First-principles data

r2SCAN meta-GGA gives solute Au atoms in AlRh (Pm3̄m, No. 221) (chemical potentials bounded by the elemental phases or spontaneous vacancy formation, competing compounds not considered) (remark: this method missed its lab check; this route is in doubt) a Q (V_Rh mechanism, equilibrium, Rh-rich, from the most stable site) of 6.92 eV and an equilibrium Ea for Rh-vacancy-assisted diffusion from the ground-state site, Al-rich of 3.24 eV. PBEsol on r2SCAN geometries predicts that dissolved Ag in RhSi (Pnma) (rich limits set by the pure elements or spontaneous vacancies, ignoring other compounds) (remark: the same calculation in r2SCAN missed its lab check; this route is in doubt) has a Q (V_Rh mechanism, equilibrium, Rh-rich, from the most stable site) of 6.11 eV and an equilibrium Ea for Rh-vacancy-assisted diffusion from the ground-state site, Si-rich of 3.85 eV.